Computed values

| formula | symmetry | functional | volume [Å³ per atom] |
|---|---|---|---|
| Zr$_{5}$In$_{6}$ | Immm, orthorhombic | r2SCAN | 23 |